Calculated properties

crystal & space group & system & expt. & functional & result \\
\hline
Ba$_{2}$Ac$_{2}$FeCrTi$_{2}$O$_{12}$ & I$\bar{4}$2d, no. 122 & - & - & r²SCAN & crystal density 7.42 g/cc; formation energy with respect to competing phases 9 meV atom⁻¹; cohesion energy 6.33 eV atom⁻¹ \\
LiZn$_{2}$InSeS$_{3}$ & Pmn2$_{1}$, no. 31 & - & - & r²SCAN+rVV10 & crystal density 4.12 g/cc; formation energy with respect to competing phases 15 meV atom⁻¹; cohesion energy 3.45 eV atom⁻¹ \\
EuICl & Pmmn & - & - & r²SCAN+rVV10 & crystal density 4.43 g/cc; formation energy with respect to competing phases 161 meV atom⁻¹; cohesion energy 3.94 eV atom⁻¹ \\
antifluorite Mg2Sn & Fm-3m & - & density 3.592 g/cm³ & r²SCAN & crystal density 3.60 g/cc; formation energy with respect to competing phases -65 meV atom⁻¹; cohesion energy 2.49 eV atom⁻¹ \\
Ta$_{3}$Sn$_{2}$C$_{2}$ & R$\bar{3}$m, no. 166 & - & - & r²SCAN & crystal density 11.25 g/cc; cohesion energy 6.83 eV atom⁻¹; electronic density of states at the Fermi level N(E$_{F}$) 0.30 per eV per atom \\
Ni$_{13}$Fe$_{2}$O$_{16}$ & C2/m, no. 12 & - & - & HSE06 & crystal density 6.43 g/cc; formation energy with respect to competing phases 40 meV atom⁻¹ \\
alpha-niobium oxyphosphate & - & - & - & r²SCAN & crystal density 4.00 g/cc; formation energy with respect to competing phases -37 meV atom⁻¹; cohesion energy 6.12 eV atom⁻¹ \\
CoNi & R$\bar{3}$m, no. 166 & - & - & r²SCAN & crystal density 9.21 g/cc; formation energy with respect to competing phases 47 meV atom⁻¹; cohesion energy 4.64 eV atom⁻¹; electronic density of states at the Fermi level N(E$_{F}$) 1.19 per eV per atom \\
ordered Sn$_{0.125}$Ge$_{0.875}$ & P$\bar{4}$3m, no. 215 & - & - & r²SCAN+rVV10 & crystal density 5.41 g/cc; formation energy with respect to competing phases 34 meV atom⁻¹; cohesion energy 3.95 eV atom⁻¹ \\
ZnGa$_{23}$Nb$_{5}$PO$_{48}$ & P1, no. 1 & - & - & r²SCAN & crystal density 5.52 g/cc; formation energy with respect to competing phases 59 meV atom⁻¹; cohesion energy 5.25 eV atom⁻¹ \\
vacancy-ordered double perovskite cesium hafnium iodide & - & - & - & r²SCAN+rVV10 & crystal density 5.16 g/cc; formation energy with respect to competing phases -69 meV atom⁻¹; cohesion energy 3.34 eV atom⁻¹ \\
Li3YAu12 & Im-3m & - & - & r²SCAN & crystal density 14.85 g/cc; cohesion energy 3.53 eV atom⁻¹; electronic density of states at the Fermi level N(E$_{F}$) 0.35 per eV per atom \\
HgZn$_{3}$Ga$_{4}$Sb$_{4}$Te$_{4}$ & Cm, no. 8 & without spin polarization & - & r²SCAN+rVV10 & crystal density 5.98 g/cc; cohesion energy 2.75 eV atom⁻¹ \\
ordered PdIn$_{0.75}$Ga$_{0.25}$ & P3$_{1}$, no. 144 & - & - & r²SCAN & crystal density 10.16 g/cc; formation energy with respect to competing phases 20 meV atom⁻¹; cohesion energy 3.87 eV atom⁻¹; electronic density of states at the Fermi level N(E$_{F}$) 0.31 per eV per atom \\
NiFeZr$_{4}$Ru$_{3}$Te$_{4}$ & P$\bar{4}$3m, no. 215 & - & - & r²SCAN+rVV10 & crystal density 8.82 g/cc; cohesion energy 5.45 eV atom⁻¹ \\
SrLa$_{12}$Sn$_{2}$TcO$_{24}$ & P$\bar{1}$, no. 2 & - & - & r²SCAN & crystal density 5.95 g/cc; formation energy with respect to competing phases 92 meV atom⁻¹; cohesion energy 6.46 eV atom⁻¹ \\